Task: estimate the r²SCAN result for CrMoO6 (space group P21/c).
Answer: average volume per atom 15 Å^3/atom

Q: What does r2SCAN, at 300 K with vibrations give for Cu2Ag6Zn3Si2 (space group P-43m)?
A: The equilibrium volume at 300 K (r2SCAN + phonons) is 15.48 Å^3/atom.

Task: estimate the HSE06 result for AsTe2 (space group P21/c).
Answer: calculated minimum direct band gap 1.12 eV

Q: What does r²SCAN give for Zn3Au2La (space group P6/mmm)?
A: The E_form is -0.5 eV atom⁻¹.

Q: What does phonons at Γ and the response to a field (r2SCAN) give for Bi8Sn2AuRh9Zr6Hf4 (space group P-4) (temperature: 900, bands: hse06, carriers: electrons, doping: 19)?
A: The static dielectric constant εs (AMSET input) is 24.4 and the effective POP energy is 26 meV.

Q: What does r²SCAN give for the (111) surface of MgIrIn (space group P42/mmc)?
A: The electron work function is 4.1 eV.

Task: estimate the r²SCAN result for GaSiCN (space group P3m1).
Answer: average volume per atom 11 Å^3/atom

Task: estimate the r²SCAN result for HfDyN2I (space group P3m1).
Answer: average volume per atom 19 Å^3/atom

Task: estimate the HSE06 result for Ba2AsF (space group R-3m).
Answer: calculated minimum direct band gap 1.77 eV and calculated SOC-corrected band gap 1.60 eV

Q: What does r2SCAN+rVV10 give for KNbS2 (space group P-6m2)?
A: The rigidity modulus is 51 GPa and the Young's modulus is 126 GPa.

Task: estimate the r2SCAN+U result for VGaO4 (space group C2/m).
Answer: rigidity modulus 65 GPa and Young's modulus 171 GPa

Task: estimate the Boltzmann transport with scattering in proportion to the density of states (r2SCAN's bands fitted to HSE06's, with spin-orbit coupling) result for MoHfTe2SeS (space group P-3m1) (temperature: 300, bands: hse06, doping: 20).
Answer: Seebeck coefficient at 300 K and an electron concentration of 10²⁰ cm⁻³ with a scattering rate proportional to the density of states -125 uV/K and thermopower at p = 10²⁰ cm⁻³ and T = 300 K with a scattering rate proportional to the density of states 124 uV/K

Task: estimate the BSE on r2SCAN result for K4Hf2O2F10 (space group Pnnm).
Answer: O K-edge linear dichroism 16.96 Mb and BSE depth of the lowest-energy O K-edge XAS peak below the CBM 6.6 eV

Task: estimate the HSE06 result for Cu3ScSe3 (space group R-3).
Answer: calculated minimum direct band gap 1.83 eV

Task: estimate the HSE06, on the structure from r2SCAN, of the electrons alone, at long wavelengths result for Gd3ScO6 (space group Cmc21).
Answer: birefringence magnitude 0.045 and refractive index n 1.990

Task: estimate the r2SCAN+rVV10 result for W3Ta2Ge2Si8 (space group I4/mmm).
Answer: E_form -0.3 eV atom⁻¹